{"compound": "triclinic Sr2Sc2(B2O5)(BO3)2", "space_group": "P-1, No. 2", "method": "r2SCAN meta-GGA", "strongest infrared line [cm-1]": 1346, "strongest infrared line's intensity [km/mol]": 3851, "total infrared intensity [km/mol]": 19408, "highest polar longitudinal frequency [cm-1]": 1491}
{"compound": "tetragonal MgHgSi2As4", "space_group": "I-4, No. 82", "method": "r2SCAN meta-GGA", "strongest infrared line [cm-1]": 388, "strongest infrared line's intensity [km/mol]": 983, "total infrared intensity [km/mol]": 2212, "highest polar longitudinal frequency [cm-1]": 403}
{"compound": "orthorhombic Ba2OBr2", "space_group": "Ibam, No. 72", "method": "r2SCAN+rVV10 and r2SCAN", "strongest infrared line [cm-1]": 297, "strongest infrared line's intensity [km/mol]": 675, "total infrared intensity [km/mol]": 1705, "highest polar longitudinal frequency [cm-1]": 410}
{"compound": "monoclinic InF2", "space_group": "C2/c, No. 15", "method": "r2SCAN meta-GGA", "strongest infrared line [cm-1]": 439, "strongest infrared line's intensity [km/mol]": 138, "total infrared intensity [km/mol]": 813, "highest polar longitudinal frequency [cm-1]": 518}
{"compound": "trigonal Ca3TeS2", "space_group": "P-3m1, No. 164", "method": "r2SCAN+rVV10 and r2SCAN", "strongest infrared line [cm-1]": 212, "strongest infrared line's intensity [km/mol]": 1499, "total infrared intensity [km/mol]": 2407, "highest polar longitudinal frequency [cm-1]": 321}
{"compound": "triclinic Ag(C2H6N2S)(CN)", "space_group": "P-1, No. 2", "method": "r2SCAN+rVV10 and r2SCAN", "strongest infrared line [cm-1]": 3292, "strongest infrared line's intensity [km/mol]": 1997, "total infrared intensity [km/mol]": 6666, "highest polar longitudinal frequency [cm-1]": 3483}
{"compound": "Cs2CuCl4", "space_group": "Pnma", "method": "r2SCAN+rVV10 and HSE06", "strongest infrared line [cm-1]": 302, "strongest infrared line's intensity [km/mol]": 198, "total infrared intensity [km/mol]": 637, "highest polar longitudinal frequency [cm-1]": 328}
{"compound": "cubic Sr4Al6O12S", "space_group": "I-43m, No. 217", "method": "r2SCAN meta-GGA", "strongest infrared line [cm-1]": 859, "strongest infrared line's intensity [km/mol]": 6572, "total infrared intensity [km/mol]": 12716, "highest polar longitudinal frequency [cm-1]": 928}
{"compound": "Sr5V3O12Cl", "space_group": "P63/m", "method": "r2SCAN meta-GGA", "strongest infrared line [cm-1]": 805, "strongest infrared line's intensity [km/mol]": 5922, "total infrared intensity [km/mol]": 12618, "highest polar longitudinal frequency [cm-1]": 913}
{"compound": "Nd2MoO6", "space_group": "I41/acd", "method": "r2SCAN meta-GGA", "strongest infrared line [cm-1]": 762, "strongest infrared line's intensity [km/mol]": 2110, "total infrared intensity [km/mol]": 7690, "highest polar longitudinal frequency [cm-1]": 917}
{"compound": "As2S5", "space_group": "C2/c", "method": "r2SCAN+rVV10 and r2SCAN", "strongest infrared line [cm-1]": 281, "strongest infrared line's intensity [km/mol]": 747, "total infrared intensity [km/mol]": 1500, "highest polar longitudinal frequency [cm-1]": 539}
{"compound": "tetragonal Tl2CdGeTe4", "space_group": "I-42m, No. 121", "method": "r2SCAN+rVV10 and r2SCAN", "strongest infrared line [cm-1]": 148, "strongest infrared line's intensity [km/mol]": 326, "total infrared intensity [km/mol]": 1169, "highest polar longitudinal frequency [cm-1]": 225}
{"compound": "VSiO3", "space_group": "C2/c", "method": "r2SCAN+U and HSE06", "strongest infrared line [cm-1]": 915, "strongest infrared line's intensity [km/mol]": 611, "total infrared intensity [km/mol]": 3449, "highest polar longitudinal frequency [cm-1]": 1130}
{"compound": "monoclinic BaLa2WO7", "space_group": "P2_1/c, No. 14", "method": "r2SCAN meta-GGA", "strongest infrared line [cm-1]": 310, "strongest infrared line's intensity [km/mol]": 1789, "total infrared intensity [km/mol]": 12241, "highest polar longitudinal frequency [cm-1]": 791}
{"compound": "orthorhombic CaInGaO4", "space_group": "Cmcm, No. 63", "method": "r2SCAN meta-GGA", "strongest infrared line [cm-1]": 453, "strongest infrared line's intensity [km/mol]": 1146, "total infrared intensity [km/mol]": 4107, "highest polar longitudinal frequency [cm-1]": 719}
{"compound": "orthorhombic BaSr3Si2", "space_group": "Pmc2_1, No. 26", "method": "r2SCAN meta-GGA", "strongest infrared line [cm-1]": 164, "strongest infrared line's intensity [km/mol]": 1167, "total infrared intensity [km/mol]": 3965, "highest polar longitudinal frequency [cm-1]": 245}